We ran HSE on Hg$_{2}$Se$_{4}$Sn (space group I$\bar{4}$, no. 82) and found that its electronic permittivity is 8.50, its refractive index is 2.92, its birefringence is 0.042, its reflectance below the gap is 0.239 and its electronic polarisability is 33.6 Å³ per formula unit.
We ran PBEsol + spin-orbit coupling on Hf3C2N (space group P-3m1) and found that its highest phonon energy is 86 meV.
We ran r²SCAN+rVV10 and r²SCAN on gamma-O$_{2}$Se and found that its largest longitudinal e is 1.09 C/m², its largest longitudinal d is 37.1 pC/N, its largest shear d is 68.2 pC/N, its size of hydrostatic d is 23.8 pC/N, its largest longitudinal g is 426 mV m/N and its largest thickness coupling k2 is 27.9 %.
We ran r²SCAN + spin-orbit coupling on mobile electrons in Na$_{2}$O$_{4}$U (space group Pbam, no. 55) (remark: The electrons are so heavy that they may hop rather than move in bands, which the calculation assumes) and found that its Seebeck coefficient at 300 K (doping 1e+18 per cm³) is -797 μV/K, its Seebeck coefficient at 300 K (doping 1e+19 per cm³) is -599 μV/K, its Seebeck coefficient at 300 K (doping 1e+20 per cm³) is -400 μV/K and its Seebeck coefficient at 300 K (doping 1e+21 per cm³) is -199 μV/K.
We ran r²SCAN on Si$_{4}$Y$_{5}$ (space group P2$_{1}$/c, no. 14) and found that its highest phonon frequency is 369 cm-1, its mean phonon frequency is 181 cm-1, its Debye temperature of the mean phonon frequency is 347 K, its widest phonon gap is 55 cm-1, its zero point energy is 33.7 meV/atom and its isochoric specific heat at 298 K is 0.375 J/(g K).
We ran r²SCAN+rVV10 on HgVO3 (space group P-1) and found that its mean phonon frequency (Hg) is 81 cm-1, its mean phonon frequency (V) is 379 cm-1 and its mean phonon frequency (O) is 430 cm-1.
When Ge$_{3}$O$_{8}$Zn$_{2}$ (space group C2/m, no. 12) (at 600 K) is calculated with r²SCAN, the frequency below which heat is carried (50%) is 69 cm-1 and the frequency below which heat is carried (90%) is 253 cm-1.
When Al$_{3}$MnS$_{8}$Zn$_{2}$ (space group R$\bar{3}$m, no. 166) is calculated with r²SCAN, the rms displacement along one axis at 298 K (Zn) is 0.093 Å, the rms displacement along one axis at 298 K (Mn) is 0.084 Å, the rms displacement along one axis at 298 K (Al) is 0.089 Å and the rms displacement along one axis at 298 K (S) is 0.084 Å.
We ran r²SCAN on CuGdO$_{3}$ (space group Pnma, no. 62) and found that its mean on site force constant (Gd) is 197 N/m, its mean on site force constant (Cu) is 370 N/m and its mean on site force constant (O) is 183 N/m.
When Br$_{4}$Na$_{2}$Zn (space group Pnma, no. 62) (at 300 K) is calculated with r²SCAN+rVV10, the frequency below which heat is carried in 100 nm grains (50%) is 27 cm-1 and the frequency below which heat is carried in 100 nm grains (90%) is 73 cm-1.
We ran r²SCAN on BiIrTe (space group P213) (at 600 K) and found that its cubic forces at classical thermal displacements percent of harmonic is 18, its four phonon percent of heat carrying phonons scattering is 6 and its tunnelling percent of conductivity is 1.
When electrons in In3GaO6 (space group Ia-3) is calculated with HSE06 + spin-orbit coupling, the Seebeck coefficient at 900 K (doping 1e+18 per cm³) is -448 μV/K, the Seebeck coefficient at 900 K (doping 1e+19 per cm³) is -255 μV/K and the Seebeck coefficient at 900 K (doping 1e+20 per cm³) is -95 μV/K.
We ran HSE06 + spin-orbit coupling on holes in PtIn6Ga2O8 (space group Fm-3m) and found that its highest power factor over relaxation time (300 K) is 16 ×10¹⁰ W/(m K² s), its highest power factor over relaxation time (600 K) is 18 ×10¹⁰ W/(m K² s) and its highest power factor over relaxation time (900 K) is 18 ×10¹⁰ W/(m K² s).
When CuInSSe (space group Cc, no. 9) is calculated with HSE06 + spin-orbit coupling, the undoped carriers of each sign (600 K) is 1.4e+15 per cm³ and the undoped carriers of each sign (900 K) is 7.1e+16 per cm³.
When FGaO (space group P4$_{1}$2$_{1}$2, no. 92) is calculated with r²SCAN, the volume is 11.2 Å³ per atom.
When Ag$_{2}$Mg$_{2}$O$_{6}$Te (space group C2/m, no. 12) is calculated with r²SCAN, the strongest infrared line is 629 cm-1, the strongest infrared line's intensity is 1327 km/mol, the total infrared intensity is 5327 km/mol and the highest polar longitudinal frequency is 736 cm-1.